## orthorhombic CoInF7 (space group Pnma)
r²SCAN+U+rVV10 results
density: 4.40 g/cm³
energy above competing phases: 16 meV/atom

## orthorhombic K2TiO2Se (space group Cmcm)
r²SCAN+rVV10 results
volume: 19.7 Å³ per atom

## monoclinic Zn2Ti3O8 (space group P21/c), (110)-oriented surface
r2SCAN results
surface energy: 0.68 J/m²

## tetragonal IrO3(NO2)2 (space group P42/mnm)
r²SCAN+rVV10 results
volume: 14.2 Å³ per atom

## Ni2NbSi (space group I4/mmm)
r2SCAN results
computed band gap: 0.00 eV

## monoclinic AgCoF5 (space group C2/c)
r²SCAN+U results
largest altermagnetic splitting: 0.11 eV
mean altermagnetic splitting: 0.020 eV
lead of the best altermagnetic order over the best other: 12.8 meV per magnetic atom

## TiVMnC (space group I4mm)
r2SCAN results
net magnetic moment: 0.08 μB per atom

## orthorhombic Gd2SnO5 (space group Pbam)
r²SCAN+rVV10 results
largest atomic moment: 6.86 μB
magnetisation: 0.00 T
lead of parallel spins over the best other order: -3 meV per magnetic atom

## triclinic Th2HfZr3Se6S6 (space group P1)
r²SCAN+rVV10 results
volume: 25.2 Å³ per atom

## triclinic Na4Fe3AlO8 (space group P1)
r²SCAN+U results
gain of a spin spiral over the lowest collinear order: 0.0 meV per magnetic atom
share of a twist's cost that competing couplings take away: 0.00 %
angle from collinear of the spiral's nearest spins that turn: 0.00 °
twist of the spin spiral: 0 ° per nm

## Ni2In-type MnNiGe
r2SCAN results
bulk modulus: 138 GPa

## rhombohedral CoGaTaS5 (space group R3m)
r²SCAN+rVV10 results
remark: the magnetic order is undecided
net magnetic moment: 0.08 μB per atom

## Mg2SiO3(OH)2 (space group P31m)
r²SCAN+rVV10 results
bulk modulus: 82 GPa

## Bi2IrO5 (space group Pm)
r²SCAN+rVV10 results
density: 10.52 g/cm³
energy above competing phases: 39 meV/atom
cohesive energy: 4.55 eV/atom
states at Fermi level: 0.27 per eV per atom

## hexagonal Ti2Mn3Si (space group P63/mmc), double counting: fixed, bands: pbesol, kelvin: 600
PBEsol+DMFT at 600 K with a fixed double counting, paramagnetic results
paramagnet's gap by DMFT: 0.0 eV
mass enhancement by DMFT: 1.80
electronic heat capacity coefficient γ by DMFT, per formula unit: 27.9 mJ/(mol K²)
paramagnet's largest lasting local moment along one axis by DMFT: 0.83 μB
largest instantaneous local moment along one axis by DMFT: 2.18 μB

## tetragonal VCu2Zn (space group I4/mmm)
r2SCAN results
formation energy: -0.05 eV per atom